C20H34N6NiO4 (P-1) | r²SCAN+rVV10 | Bader volume averaged over N sites 10.2 Å^3 | Bader volume averaged over H sites 6.1 Å^3 | Bader volume averaged over Ni sites 8.9 Å^3 | Bader volume averaged over C sites 8.4 Å^3 | Bader volume averaged over O sites 16.0 Å^3
Pt2Cu5Ga (Pbam) | DFT-r2SCAN | V/N 12.8 Å³ per atom
La2Pt7 (R-3m) | DFT-r2SCAN | interband imaginary permittivity ε″ at 3 eV 15 | interband imaginary permittivity ε″ at 5 eV 7.9
YAgSiS4 (#11) | DFT-r2SCAN | average Bader charge of Ag 0.55 e | average Bader charge of Y 2.05 e | average Bader charge of Si 2.71 e | average Bader charge of S -1.33 e
Au6InO8Cl (Fm-3m) | DFT-r2SCAN | calculated bandgap 0.00 eV
SrCu2Ge (P63/mmc) | DFT-r2SCAN | magnitude of e²qQ/h at the Cu site 32.1 MHz | highest-frequency Cu NQR line 16.1 MHz | germanium electric field gradient (Vzz) 3.73 ×10²¹ V/m² | EFG asymmetry (Ge) 0.00 | magnitude of e²qQ/h at the Ge site 17.7 MHz | highest-frequency Ge NQR line 2.95 MHz
Sr3Au2Zn3 (#63) | DFT-r2SCAN | width of the hyperbolic region 0.00 eV | average interband dielectric loss factor ε″ over the 800–2500 nm band 41
HfGe (Pnma) | DFT-r2SCAN | per-atom electron population of the occupied Hf(5d) states 3.2 | occupied Hf 5d band centre relative to EF -2.82 eV | per-atom electron population of the occupied Ge(4s) states 1.2 | occupied Ge 4s band centre relative to EF -9.81 eV | per-atom electron population of the occupied Ge(4p) states 2.9 | occupied Ge 4p band centre relative to EF -3.99 eV
La6CuTe5 (#12) | r²SCAN+rVV10 | plasma energy 1.93 eV | RMS Fermi velocity 2.79 ×10⁵ m/s | ρλ 40.5 ×10⁻¹⁶ Ω m² | ωp,min 1.84 eV | maximum Drude plasma frequency 2.06 eV | resistivity–mean free path product along the best axis 35.0 ×10⁻¹⁶ Ω m²
Ni3Pd4Cu (#12) | DFT-r2SCAN | volume scaling exponent of the magnetic moment 0.64 | hydrostatic bulk modulus 172 GPa
double perovskite Nd2CoMnO6 | r²SCAN+U | total mag. moment w/o 4f contribution 6 μB per formula unit | magnetization μ₀M without 4f moments 0.60 T
Fe2Ni3Al (#65) | DFT-r2SCAN | total magnetic moment per atom 1.24 μ_B/atom
CaY2ScBi4 (#10) | r²SCAN+rVV10 | G 24.6 GPa | Young's modulus E 64.0 GPa | Poisson's ratio 0.30 | D_calc 7.48 g/cm³ | hydrostatic bulk modulus 54.1 GPa | universal elastic anisotropy index 2.7
CaCu4As2 (#136) | DFT-r2SCAN | V/N 15.5 Å³ per atom
Ba2Pd2Bi (#15) | r²SCAN+rVV10 | volume-normalised absorption cross-section of a small spherical particle in water over 400–700 nm 17 μm²/μm³ | volume-normalised absorption cross-section of a small spherical particle in water over 700–1350 nm 6.2 μm²/μm³
Ni2IrPt (#123) | DFT-r2SCAN | total magnetic moment per atom 0.00 μ_B/atom